First-principles data

compound, symmetry, case, functional, result
Mo2SeTe3, P3m1, +0.75% biaxial strain in the (0001) plane, CHGNet 0.3.0+D3(BJ) (machine-learned potential), elastic strain energy 1.441 meV atom⁻¹; average in-plane stress (σxx + σyy)/2 (tensile > 0) 1.284 GPa
scandium oxide, No. 167, -1% uniaxial strain along [1-100], PET-OMat-S (machine-learned potential), "elastic strain energy 0.816 meV atom⁻¹; σ (uniaxial, tension positive) -2.160 GPa"
LaYScAlO6, R3, +1.6% biaxial strain in the (10-10) plane, GGA-PBE, elastic strain energy 4.834 meV atom⁻¹; average in-plane stress (σxx + σyy)/2 (tensile > 0) 4.151 GPa
rock-salt lead telluride, -, +1.2% uniaxial strain along [001], r²SCAN, "elastic strain energy 1.671 meV atom⁻¹; σ (uniaxial, tension positive) 1.291 GPa"
FeTeSe, No. 31, +1% biaxial strain in the (001) plane, PET-OMat-S (machine-learned potential), elastic strain energy 2.901 meV atom⁻¹; average in-plane stress (σxx + σyy)/2 (tensile > 0) 2.418 GPa
AgAuCuSn, P3m1, "-3% biaxial strain in the (0001) plane, other dimensions held", PET-OMAD-S (machine-learned potential), elastic strain energy 22.92 meV atom⁻¹; average in-plane stress (σxx + σyy)/2 (tensile > 0) -6.925 GPa
thortveitite-type indium disilicate, -, +2% biaxial strain in the (001) plane, CHGNet 0.3.0 (machine-learned potential), elastic strain energy 4.805 meV atom⁻¹; average in-plane stress (σxx + σyy)/2 (tensile > 0) 2.992 GPa
MnFeGe2, P6/mmm, "+1% biaxial strain in the (0001) plane, other dimensions held", PET-OMat-S (machine-learned potential), elastic strain energy 3.083 meV atom⁻¹; average in-plane stress (σxx + σyy)/2 (tensile > 0) 3.293 GPa